Computed values

(11-20) TaMoN2 surface in P-6m2, No. 187, thickness t = 4.3 Å
functional: r2SCAN+SOC
E_vac − E_F: 3.79 eV

(101) CuGa2Te4 surface in I-42m, No. 121, thickness t = 10.3 Å
functional: r2SCAN
E_vac − E_F: 5.34 eV

(110) YAu4Sn surface in P4/mmm, No. 123, thickness t = 10.3 Å
functional: HSE06
E_vac − E_F: 4.06 eV

(001) Nb6Mo5Mn surface in Immm, No. 71, thickness t = 13.4 Å
functional: PBEsol
E_vac − E_F: 4.61 eV